Computed values

## nisbite (nickel diantimonide), +1.6% biaxial strain in the (010) plane
PET-MAD-S 1.6 (machine-learned potential) results
E_strained − E_unstrained: 4.929 meV/atom
average of the two in-plane principal stresses (tension taken as positive): 2.309 GPa

## calcium zirconate (No. 156), +1% biaxial strain in the (0001) plane
PBE results
E_strained − E_unstrained: 2.372 meV/atom
average of the two in-plane principal stresses (tension taken as positive): 2.885 GPa

## In5GaSe6, free-standing 2D crystal, +4.8% biaxial strain in its plane
PET-OMAD-S (machine-learned potential) results
E_strained − E_unstrained: 30.92 meV/atom
average in-plane stress (tensile positive): 2.740 N/m

## In2Ga2N3As (No. 6), +1.5% uniaxial strain along [100], other dimensions held
GFN1-xTB (tight binding) results
E_strained − E_unstrained: 1.486 meV/atom
applied uniaxial stress (σ > 0 for tension): 1.883 GPa